{"compound": "MnFe2Co4Ni5", "space_group": "Pmm2", "method": "PBE", "maximum distance from Ni to its first-shell neighbors [Å]": 2.539}
{"compound": "Al5Ga3Te4Se4", "system": "sheet, +0.8% biaxial strain in its plane", "method": "PBEsol", "ΔE vs. the undeformed cell [meV atom⁻¹]": 0.854, "mean in-plane stress (σ_xx + σ_yy)/2 (negative in compression) [N/m]": 0.628}